Simulation summary

compound; case; method; remark; binding energy Eb of the carbon 1s level with respect to the vacuum level of the surface without adsorbates (calibrated to one measured line) [eV]
SiO2 (amorphous, dried, strained and exposed Si, free OH: 1.4/nm²); "C atom (bonded to 3 H and Si; C-Si 1.85 Å) of intact adsorbed SiMe3(NMe2), areal coverage of 0.69 per square nanometer"; PBEsol ΔSCF on r2SCAN+rVV10 geometries; "its lab check passed, but had no case like this; one small patch, and a learned potential made the glass; the surface is metastable, as it has a lower form"; 289.84